First-principles data

| compound | system | method | remark | ¹¹⁵In quadrupolar coupling constant C_Q [MHz] |
|---|---|---|---|---|
| amorphous indium zinc oxide with an atomic In:Zn ratio of 2:1 | In atom (bonded to 6 O; 3.43 Å from the defect) at an O vacancy holding one H (charge +1; as H on metal; the missing O was bonded to 4 In; nearest metals In at 2.1 Å, In at 2.2 Å, In at 2.4 Å, In at 2.8 Å and Zn at 3.7 Å) | LAK on r2SCAN geometries | such values missed their lab check, which had only other elements; a learned potential made the glass; the structure isn't a minimum in HSE06 | -240 |